## ScAl5N6 (C2/m), -1% uniaxial strain along [010]
PET-OMat-S+D3(BJ) (machine-learned potential) results
strain energy: 1.383 meV per atom
uniaxial stress σ (positive in tension): -5.035 GPa

## BaAlGeH (P3m1), -1.5% uniaxial strain along [0001]
DFT-LDA results
strain energy: 0.806 meV per atom
uniaxial stress σ (positive in tension): -0.849 GPa

## Ba2HgCuO4 (P4/mmm), +2.4% biaxial strain in the (100) plane
DFT (PBEsol) results
remark: doubtful
strain energy: 7.701 meV per atom

## PdCo (P-3m1), -2% biaxial strain in the (0001) plane
MEAM (force field) results
remark: not the ground state
strain energy: 12.55 meV per atom
avg. in-plane stress (+ = tension): -8.142 GPa

## ordered GeS0.75Se1.25 (C2), -2% biaxial strain in the (001) plane
SevenNet-l3i5 (machine-learned potential) results
strain energy: 2.945 meV per atom
avg. in-plane stress (+ = tension): -0.868 GPa

## ordered Ta0.25Nb0.75N (Pmm2), +3% uniaxial strain along [010], other dimensions held
CHGNet 0.3.0+D3(BJ) (machine-learned potential) results
strain energy: 15.02 meV per atom
uniaxial stress σ (positive in tension): 14.85 GPa

## In6AlP4As3 (R3m), +1% uniaxial strain along [0001], other dimensions held
DFT (PBEsol) results
strain energy: 0.945 meV per atom
uniaxial stress σ (positive in tension): 1.190 GPa

## ε-In2S3, -1.5% biaxial strain in the (11-20) plane
DFT (PBEsol) results
strain energy: 3.890 meV per atom
avg. in-plane stress (+ = tension): -1.746 GPa

## Sb2Se2Te, free-standing 2D crystal, +1.5% biaxial strain in its plane
HSE06+D3(BJ) results
remark: doubtful: it includes the strain energy of another functional's geometry
strain energy: 9.798 meV per atom

## ordered Ta0.5Nb0.5MoAl6 (Pmmm), +3% biaxial strain in the (001) plane
DFT (r2SCAN) results
remark: doubtful
strain energy: 25.90 meV per atom

## BaZrGe2 (Pmn2_1), +1% uniaxial strain along [010]
MACE-MPA-0 (machine-learned potential) results
strain energy: 0.496 meV per atom
uniaxial stress σ (positive in tension): 0.632 GPa

## GdNi5 (P6/mmm), +3% uniaxial strain along [11-20]
MACE-MPA-0 (machine-learned potential) results
strain energy: 6.351 meV per atom
uniaxial stress σ (positive in tension): 4.827 GPa

## Ni6GaBi (Pmm2), +4.5% biaxial strain in the (010) plane, other dimensions held
PET-OMat-S (machine-learned potential) results
strain energy: 47.13 meV per atom
avg. in-plane stress (+ = tension): 11.82 GPa

## CdZnHg2Te4 (P-42m), +1% uniaxial strain along [001]
CHGNet 0.3.0 (machine-learned potential) results
strain energy: 0.028 meV per atom
uniaxial stress σ (positive in tension): 0.038 GPa

## CdZn2O3 (P63mc), +1.6% uniaxial strain along [0001]
DFT (r2SCAN) results
strain energy: 1.482 meV per atom
uniaxial stress σ (positive in tension): 2.307 GPa

## Cs2O (R-3m), -3% biaxial strain in the (0001) plane
DFT (PBE) results
strain energy: 6.265 meV per atom
avg. in-plane stress (+ = tension): -0.844 GPa

## tetragonal perovskite SrRuO3 (I4/mcm), +1.2% biaxial strain in the (001) plane
MACE-MPA-0 (machine-learned potential) results
strain energy: 1.887 meV per atom
avg. in-plane stress (+ = tension): 1.994 GPa

## Bi2O2Se (I4/mmm), +3.6% biaxial strain in the (110) plane
PET-OMAD-S (machine-learned potential) results
strain energy: 20.27 meV per atom
avg. in-plane stress (+ = tension): 4.637 GPa

## In3GaAs4 (R3m), +0.8% biaxial strain in the (0001) plane
DFT-LDA results
strain energy: 1.296 meV per atom
avg. in-plane stress (+ = tension): 1.009 GPa

## MnVO4 (Cmcm), +3% uniaxial strain along [100]
MACE-MPA-0 (machine-learned potential) results
remark: doubtful: it relaxed to a cell whose proportions differ from the given one's by over 8%
strain energy: 4.739 meV per atom
uniaxial stress σ (positive in tension): 4.069 GPa

## cubic BaZrO3, -2.4% uniaxial strain along [111]
PET-MAD-S 1.6 (machine-learned potential) results
strain energy: 6.126 meV per atom
uniaxial stress σ (positive in tension): -5.522 GPa

## wurtzite BN, +0.75% biaxial strain in the (0001) plane
DFT (PBE) results
strain energy: 2.143 meV per atom
avg. in-plane stress (+ = tension): 7.533 GPa

## W5Mo2 (Fmmm), +2.25% biaxial strain in the (100) plane, other dimensions held
EAM (force field) results
strain energy: 32.87 meV per atom
avg. in-plane stress (+ = tension): 13.96 GPa

## ordered Sc0.5In0.25Ga0.25N (P2_1/m), -1.6% biaxial strain in the (001) plane
DFT (PBEsol) results
strain energy: 8.324 meV per atom
avg. in-plane stress (+ = tension): -7.693 GPa